MgZnGeS4 (No. 82), using the CdZnGeS4 cell parameters by GGA-PBEsol (remark: without LO-TO splitting) => highest zone-center phonon 378 cm-1
In3BN3P (No. 156) by GGA-PBEsol (remark: doubtful; without LO-TO splitting) => highest zone-center phonon 903 cm-1
Ba2PdPtTe2 (No. 7) by r2SCAN meta-GGA => volume 29 Å³/atom
Y6InSnC2 (No. 225) by r2SCAN meta-GGA => density of states within about 0.2 eV of the Fermi level 0.295 states/eV per atom
Pb3CdS4 (No. 166) by BEEF-vdW => volume 26 Å³/atom
NbPt3 (No. 221) by CHGNet 0.3.0 (machine-learned potential) => lowest optical phonon at the zone centre (negative if imaginary) 26.40 cm⁻¹
TiIrCo2 (No. 123), using the TiIrPt2 cell parameters by SCAN => magnetic moment 0.7 μB/atom
FrAgCu2Se2 (C2/m), +2% biaxial strain in the (010) plane by r2SCAN+D3(BJ) (remark: without LO-TO splitting) => highest zone-center phonon 332 cm-1
K3NbS4 (I-43m) by GGA-PBEsol (remark: doubtful: the cell is unstable against strain in DFT) => elastic constant C11 45.42 GPa, elastic constant C12 4.31 GPa, elastic constant C44 -6.71 GPa
InGeSb2 (R-3m) by DFT-LDA => formation energy 0.1 eV/atom
CaAg3Ga2 (Cmmm) by r2SCAN-L => density of states within about 0.2 eV of the Fermi level 0.347 states/eV per atom
In2AlGaB2N6 (No. 1) by GGA-PBEsol => formation energy -0.6 eV/atom